DFT results

According to DFT (LDA), Zn₄RhCoMn₂ (P4/mmm) (1/1 superlattice) has a density of electronic states g(E) within roughly 0.4 eV on either side of the Fermi level of 0.694 states/eV per atom, a spin polarization near E_F of -46.59 %, a largest on-site spin moment of 3.219 μ_B, an E_MCA (positive: easy axis, negative: easy plane) of 0.023 meV/atom, a magnetocrystalline anisotropy energy per unit volume (positive values favor an easy axis) of 0.290 MJ/m³ and a local orbital moment on the most magnetic species of 0.031 μ_B.

At the DFT (r2SCAN) level, Mo₂NbZrGe₂ (Pmn2₁) shows a density of electronic states g(E) within roughly 0.4 eV on either side of the Fermi level of 0.582 states/eV per atom.

At the hybrid DFT (HSE06) level, CdZnCa₂P₂ (P2/m) (2/2 superlattice) shows a ρ_calc of 3.854 g/cm3, a ⟨d_NN⟩ of 2.670 Å, an a of 6.806 Å, a unit-cell parameter b of 4.138 Å, a cell length c of 9.979 Å and a lattice angle β of the conventional cell of 101.2 degrees.

At the DFT (PBEsol) level, Cu₂PtAg (P2/c) (2/2 superlattice) shows a density of electronic states g(E) within roughly 0.4 eV on either side of the Fermi level of 0.384 states/eV per atom.

According to DFT (r2SCAN), CuZr (Cmmm) (remark: doubtful: it includes the strain energy of another functional's geometry) has a formation enthalpy of -0.10 eV per atom.

At the PET-MAD-S 1.6 (machine-learned potential) level, Zr₂Hf₂CN₂ (P2) (2/2 superlattice) shows a formation enthalpy of -1.51 eV per atom.

According to PET-OMat-S (machine-learned potential), AuHf₃ (P4/mmm) has a formation enthalpy of -0.31 eV per atom.

At the DFT (PBEsol) level, Er₂B₃C₂ (Cmmm) shows a density of electronic states g(E) within roughly 0.4 eV on either side of the Fermi level of 1.348 states/eV per atom, a spin polarization near E_F of -77.07 % and a largest on-site spin moment of 2.620 μ_B.

At the DFT (r2SCAN) level, Mg2Zn2SSe3 (Fmm2) (3 + 3 superlattice) shows a direction-averaged hole mass m_h (harmonic mean) of 0.633 mₑ.

According to DFT (r2SCAN), ZrTaV4 (F-43m) (1 + 1 superlattice) has a density of electronic states g(E) within roughly 0.4 eV on either side of the Fermi level of 1.603 states/eV per atom and a highest Γ-point phonon frequency of the simulation cell of 291.0 1/cm.

According to hybrid DFT (HSE06), InNb₂Ta (P2/m) (1/1 superlattice) has an atomic volume of 19.3 A^3/atom.

According to DFT (r2SCAN), TaTiRu2 (Pmma) (1 + 1 superlattice) has a calculated E_g of 0.00 eV.

At the DFT (LDA) level, a 2D sheet of Ta₂CSeTe (bilayer, parallel stacking, Te over Ta) (remark: doubtful) shows an E_vac − E_F of 5.24 eV.

According to DFT (r2SCAN), cubic BAs (F-43m) has a calculated E_g of 1.38 eV. Measurements on it find a band gap of 1.8 eV (approximate value).

According to MEAM (force field), MnCoFe2 (P4/mmm) (3 + 3 superlattice) has an atomic volume of 11.8 A^3/atom.

At the DFT (r2SCAN) level, Nb2Cr3Co (R-3m) shows a calculated E_g of 0.00 eV.

According to LAK, Ba₃GeO (Pm3̄m) (remark: doubtful: it includes the strain energy of another functional's geometry) has a formation enthalpy of -1.41 eV per atom.

At the rev-vdW-DF2 level, AuAgO₂ (P2₁/m) (2/2 superlattice) shows an optical reflectance for 589 nm light of 37.28 %, an index of refraction n for 589 nm light of 2.564, an extinction coefficient k at 589 nm of 1.911, an index of refraction n for 193 nm light of 1.585 and an extinction coefficient k at 193 nm of 1.291.

At the DFT (r2SCAN) level, LuSe (P63/mmc) shows a calculated E_g of 0.00 eV.

At the hybrid DFT (HSE06) level, VZnAlGa (I-4m2) (1 + 1 superlattice) shows a calculated E_g of 0.00 eV.

According to HSE12s, Sc4AuAg2Cd (R-3m) has a calculated E_g of 0.00 eV.

According to WC, Ni₂Nb (Immm) has a formation enthalpy of -0.27 eV per atom.

At the PET-OMat-S+D3(BJ) (machine-learned potential) level, Al₂Rb₂AsP (P2/m) (1/1 superlattice) shows a bulk modulus B of 32 GPa.

According to DFT (LDA), SnPt₂Co₂U (P4̄m2) (2/2 superlattice) (remark: doubtful) has a magnetization M of 0.01 μB/atom.

According to DFT (PBEsol), Cu₂KRbC₄ (P4̄m2) (1/1 superlattice) has an optical transition energy (median) of 4.023 eV.

According to DFT (PBEsol), CaBaSi₄ (P6/mmm) (1/1 superlattice) (remark: doubtful: differences from other cells or methods may come from unequal k-meshes, smearings or other settings) has a bulk modulus B of 58 GPa.

According to hybrid DFT (HSE06), Ta2NiRh (Pmm2) (1 + 1 superlattice) has a formation enthalpy of -0.33 eV per atom.

According to hybrid DFT (HSE06), Ga₂AlIr₂YLa (Cm) (1/1 superlattice) (remark: doubtful: it includes the strain energy of another functional's geometry) has a formation enthalpy of -0.88 eV per atom.

According to MACE-MPA-0 (machine-learned potential), RuNb₅SiGe (Pmm2) (1/1 superlattice) has a formation enthalpy of -0.36 eV per atom.

According to MACE-MPA-0 (machine-learned potential), HgZnAg₂Pd₄ (Pmma) (2/2 superlattice) has a bulk modulus B of 116 GPa.

At the hybrid DFT (HSE06) level, 2H-GaAgO₂ shows a calculated E_g of 2.08 eV. Experiment gives GaAgO2 (α, R-3m) a band gap of 2.4 eV.

According to hybrid DFT (HSE06), Mg₂SrAsP (Cmmm) (1/1 superlattice) (remark: doubtful) has a direction-averaged hole mass m_h (harmonic mean) of 0.472 mₑ.